Simulation summary

r²SCAN gives a Zn atom (bonded to 4 O; 3.12 Å from the defect) at an O vacancy (charge +2; the missing O was bonded to 1 In and 3 Zn; nearest metals In at 2.0 Å, Zn at 2.0 Å, Zn at 2.3 Å, Zn at 3.1 Å and Zn at 3.2 Å) in amorphous InGaZnO4 of low density (4.75 g/cm³) (remark: such values missed their lab check; a learned potential made the glass) a zinc-67 quadrupolar coupling C_Q of 7.9 MHz and an EFG asymmetry parameter η of 0.77.